Simulation summary

According to harmonic transition-state theory on rev-vdW-DF2, the loss of one H atom from adsorbed CH$_3$CH(CH$_3$)OH to the Mo(110) surface, leaving CH$_3$CH(CH$_3$)O* and H*, at a CH$_2$CHCH$_2$ precoverage of 2.7 per nm² (1.12 nm² cell) (remark: this method missed its lab check on clean surfaces' barriers; the barrier may be too high, as the path starts above the reactants' lowest state; any barrier to entering the layer is left out; may be too fast, as any rise to the separated fragments isn't counted) has a log10 of the reaction probability per collision from the gas (300 °C, if the layer doesn't block it) of -1.1.
At the ωB97M-V//ωB97X-D3(BJ) level, gaseous SeH(NHtBu) (name: (tert-butylamido)hydridoselenium) (remark: not checked against measurements) shows a vertical ionization energy of 8.84 eV, an adiabatic electron affinity (the anion is in loosely held pieces) of 0.38 eV and an anion vertical detachment energy (the anion is in loosely held pieces) of 2.57 eV.
According to DFT-PBEsol, an isolated Co adatom on 2 ML of pseudomorphic Ni on Cu(111) (remark: the same calculation in r2SCAN+rVV10 missed its lab check on metal adatoms; the added element's arrangement is assumed) has an adsorption energy from the free atom (negative if bound) of -4.471 eV.
At the LAK with a full core hole on r2SCAN geometries level, an O atom (neighbours Zn at 2.04 Å (which has 4 O), Zn at 2.05 Å (4 O), Zn at 2.07 Å (4 O), In at 2.07 Å (4 O); 2.31 Å from the defect) at an O vacancy (charge +2; the missing O was bonded to 2 In and 2 Zn; nearest metals In at 2.1 Å, In at 2.2 Å, Zn at 2.4 Å, Zn at 2.7 Å and Zn at 3.3 Å) in In-Zn-O in the amorphous phase (In:Zn at. ratio 1:1) (remark: such values missed their lab check; a learned potential made the glass) shows a shift of the onset of the O K-edge absorption (relative to the same atom without the defect) of -1.30 eV and a shift of the centroid of the O K-edge absorption (relative to the same atom without the defect) of 0.17 eV.
According to DFT-r2SCAN, the Σ3 (111)[1$\bar{1}$0] symmetric tilt CSL boundary in CsCl-type IrAl with Al substituted by Ni (most stable site, one solute atom per 0.62 nm²) has a shortest Ni-Al distance from the solute of 2.36 Å, a shortest Ni-Ir distance from the solute of 2.67 Å, a Bader charge of the Ni solute of -0.59 e, a Hirshfeld magnetic moment of the Ni solute of 0.00 μB and a Voronoi volume of the Ni solute of 14.9 Å³.
According to DFT-HSE06, the Ru$_{\mathrm{Sn}}$ defect in rutile SnO$_2$ (P4$_2$/mnm, #136) (charge 0, spin 1, about D2h symmetry, nucleus: Sn with 6 O at 2.06 to 2.07 Å, 3.19 Å from the atom with the most spin, mean of 2 alike) (remark: the isotropic part lacks core polarization) has a principal ¹¹⁹Sn hyperfine value (smallest in size) of 62.9 MHz, a principal ¹¹⁹Sn hyperfine value (middle in size) of 63.1 MHz and a principal ¹¹⁹Sn hyperfine value (largest in size) of 65.9 MHz.
According to HSE06 on r2SCAN geometries, an O atom (bonded to 2 Ga and 1 Zn; 3.91 Å from the defect) at an O vacancy holding two H (charge 0; as two H on metals; the missing O was bonded to 3 Ga; nearest metals Ga at 1.7 Å, Ga at 1.9 Å, Ga at 2.3 Å, Ga at 3.3 Å and Ga at 3.4 Å) in Ga-Zn-O in the amorphous phase (Ga:Zn at. ratio 5:1) (remark: such values missed their lab check; a learned potential made the glass) has a quadrupole coupling C_Q of ¹⁷O of 6.39 MHz.
At the LAK on r2SCAN geometries level, an In atom (bonded to 5 O; 2.62 Å from the defect) at interstitial H (charge -1; as H on metal; nearest metals In at 1.8 Å, In at 2.6 Å, In at 2.9 Å, In at 3.0 Å and In at 3.1 Å) in amorphous mixed oxide of indium, gallium and zinc in the atomic proportions 10:1:1 (remark: such values missed their lab check, which had only other elements; a learned potential made the glass; the structure isn't a minimum in HSE06; usually not the lowest form at this charge) shows a quadrupole coupling C_Q of ¹¹⁵In of -161 MHz.
According to RPBE on rescaled PBEsol geometries, an unsupported nanowire of diameter 0.59 nm with its axis along [100], made of Ni (Fm$\bar{3}$m, #225) (9 atoms per repeat) (remark: this method missed its lab check on elements' work functions) has a work function of 4.12 eV.
At the HSE06 on r2SCAN+rVV10 geometries level, Hf$_{0.5}$Zr$_{0.5}$O$_2$ with the monoclinic P21/c structure, Mg acceptors on 3.12% of the cation sublattice, O-site vacancies (1.56%) providing charge compensation (clamped to the polar phase's (001) plane at +3% biaxial strain, in its own lowest orientation, one quasi-random Zr16Hf15MgO63 cell) (remark: not checked against measurements) shows a highest filled level relative to the polar Pca21 film's (aligned at the anions) of 0.05 eV and a lowest empty level relative to the polar Pca21 film's (aligned at the anions) of 0.20 eV.
According to rev-vdW-DF2, substitutional Ir on a top-layer Si site of the Mo/Si-terminated tetragonal MoSi$_2$(110) surface has a height of Ir above the clean surface's top atoms of 0.21 Å, a displacement of Ir from the lattice site of 0.22 Å, a distance from Ir to the nearest Mo of 2.60 Å, a distance from Ir to the nearest Si of 2.60 Å, a Bader charge of Ir of -0.78 e and a largest displacement of a host atom of 0.06 Å.
According to DFT-r2SCAN, an In atom (bonded to 5 O; 3.66 Å from the defect) at an O vacancy holding two H (charge 0; as two H on metals; the missing O was bonded to 3 In and 1 Ga; nearest metals In at 2.1 Å, Ga at 2.2 Å, In at 2.3 Å, In at 2.4 Å and In at 3.3 Å) in In-Ga-O in the amorphous phase (In:Ga at. ratio 3:1) (remark: not checked against measurements; a learned potential made the glass; with the core hole its sign may differ) has an initial-state In 1s binding-energy shift (relative to its element's mean in the defect-free film) of -0.36 eV and an initial-state In 1s binding-energy shift (relative to the same atom without the defect) of -0.04 eV.
According to r2SCAN-D4//ωB97X-D3(BJ), the reactant complex (RC) for the ligand-exchange reaction WHCl$_5$ + BH$_3$ → WH$_2$Cl$_4$ + BH$_2$Cl in the gas phase (singlet) (remark: not checked against measurements) has an enthalpy at 298 K relative to the separated reactants of -42.9 kJ/mol.
According to LAK on r2SCAN geometries, an O atom (bonded to 1 In and 2 Zn; to 1 In and 3 Zn without the defect; 2.00 Å from the defect) at interstitial H (charge +1; as a hydroxyl; nearest metals Zn at 2.3 Å, Zn at 2.4 Å, Zn at 2.5 Å, Zn at 2.8 Å and In at 3.3 Å) in In-Zn-O in the amorphous phase (In:Zn at. ratio 1:3) (remark: such values missed their lab check; a learned potential made the glass; includes a lasting rearrangement of the glass) has a quadrupole coupling C_Q of ¹⁷O of 3.72 MHz.
At the optB86b-vdW on r2SCAN geometries level, Be migration by the interstitial mechanism in Nb (Im-3m) (remark: not checked against measurements; activation energies built on it missed their lab check) shows a migration barrier (in all three dimensions) of 0.25 eV.
At the rev-vdW-DF2 level, Ti(CH$_2$)(CH$_3$) adsorbed on the Si/Ti termination of Ti$_5$Si$_3$(0001) (remark: the program warned about an electronic state; some starts fell apart, so it may be short-lived) shows a longest C-H bond length within the adsorbate of 1.15 Å.
At the r2SCAN+rVV10 level, a 4-atom Al cluster on bare CoSi$_2$(111), ending in a Si-Co-Si trilayer (lowest form found, unreacted with the surface) (remark: this method missed its lab check; the flat form isn't level) shows a binding energy per atom against isolated adatoms (positive if bound) of -0.47 eV, an energy to detach one atom as an isolated adatom of -0.07 eV, an energy per atom relative to the bulk metal of -0.56 eV, a binding energy per atom against free atoms (positive if bound) of 4.30 eV and an energy to split into adsorbed clusters of 2 and 2 atoms of 1.13 eV.
At the DFT-HSE06 level, a Si dangling bond (backed by three O) near the interface of SiO2 on Si(001) (model 4) (3.3 Å into the amorphous SiO2 from interface 1, total charge 0, reaction: Si• + HF → Si-F + H) (remark: one path at one site in one model; the released atom ends up bonded, not free; the reactants have a lower arrangement; not checked against measurements) shows a forward barrier of 0.70 eV.
At the harmonic transition-state theory on r2SCAN+rVV10//rev-vdW-DF2 level, the reaction Ti(N(CH3)2)2Cl2* + H* → Ti(N(CH3)2)2Cl* + HCl* on Al-terminated γ-TiAl(110) precovered with 6.6 H per nm² (1.37 nm² cell) (remark: the same calculation in rev-vdW-DF2 missed its lab check on clean surfaces' barriers; the energy of spin polarization is rev-vdW-DF2's; the layer rearranges into a lower form than its reference; the layer has a lower arrangement that the search missed; only an estimate, as no saddle converged; the slab's lower magnetic state isn't used; may be too fast, as any rise to the separated fragments isn't counted) shows a log10 of the forward rate constant in s⁻¹ (200 °C, per site at unit coverages) of -9.5, a log10 of the forward rate constant in s⁻¹ (300 °C, per site at unit coverages) of -5.4 and a log10 of the forward rate constant in s⁻¹ (400 °C, per site at unit coverages) of -2.6.
According to G0W0@ωB97X-D3(BJ)//ωB97X-D3(BJ), gaseous (CF3CO)2O (name: trifluoroacetic anhydride) (remark: not checked against measurements) has a binding energy of occupied level 15 (counted from the highest, with levels of like energy grouped) of 20.8 eV, a binding energy of occupied level 16 (counted from the highest, with levels of like energy grouped) of 21.3 eV, a binding energy of occupied level 17 (counted from the highest, with levels of like energy grouped) of 21.4 eV, a binding energy of occupied level 18 (counted from the highest, with levels of like energy grouped) of 22.3 eV, a binding energy of occupied level 19 (counted from the highest, with levels of like energy grouped) of 23.8 eV and a binding energy of occupied level 20 (counted from the highest, with levels of like energy grouped) of 25.3 eV.
At the harmonic transition-state theory on optB88-vdW//rev-vdW-DF2 level, SiH$_3$N(CH$_3$)$_2$* → N(CH$_3$)$_2$* + SiH$_3$* on the (100) face of CoSi, Co/Si-terminated, with 1.3 iPr-amd nm⁻² preadsorbed (1.56 nm² cell, iPr-amd: N,N'-diisopropylacetamidinate) (remark: the same calculation in rev-vdW-DF2 missed its lab check on clean surfaces' barriers; the program warned about an electronic state; only an estimate, as no saddle converged; may be too fast, as any rise to the separated fragments isn't counted) shows a log10 of the reaction probability per collision from the gas (300 °C, if the layer doesn't block it) of -5.4.
At the DD-PBE0 on HSE06 geometries level, a Ti$_{\mathrm{Hf}}$-Y$_{\mathrm{Hf}}$ pair in ferroelectric orthorhombic HfO$_2$ (charge 0, spin 1/2, about C1 symmetry, nucleus: Hf with 7 O at 2.03 to 2.25 Å, 2.25 Å from the atom with the most spin) (remark: a lower, rearranged state exists; the electron may be partly the host's own) shows a net spin on the atom (in its Voronoi cell) of -0.004 electrons.
At the one-shot HSE06 on r2SCAN+rVV10 orbitals and geometries level, a free-standing (100) film of 6 cation layers cut from polar orthorhombic (Pca21) ZrO2 (polar axis c, 1×2 cell, bare, doped with 2 Sc for Zr and 1 O vacancy per 51 Å² cell, dopants in the middle layers) (remark: not checked against measurements; includes a rearrangement of a face) shows a solution energy (taking up bixbyite Sc2O3 and giving off monoclinic ZrO2) of 0.558 eV per Sc.
According to CCSD(T)//ωB97X-D3(BJ), the gas-phase dissociative ionization e⁻ + PCl2(OtBu) → PCl(OtBu)⁺ + Cl + 2 e⁻ (remark: not checked against measurements) has a thermochemical threshold energy at 0 K of 10.50 eV.